## ZnCs3I5 in I4/mcm, no. 140
r²SCAN+rVV10 results
mean refractive index change per unit pressure: 59.59 10⁻³ per GPa
stress-optical constant C_max: 11.6 per TPa
maximum acousto-optic figure of merit M2 for longitudinal waves: 67.04 10⁻¹⁵ s³/kg
max. Brillouin FOM (n⁷p²/ρv): 395 10⁻⁹ m² s/kg

## LiPbCl3 in R3c
r²SCAN results
E_f: -1.6 eV per atom